* Σ11 (332)[1-10] symmetric tilt grain boundary in rock-salt HfN: r²SCAN (remark: not checked against measurements) W_sep (perfect crystal, cleaved on the boundary planes) 4.92 J m-2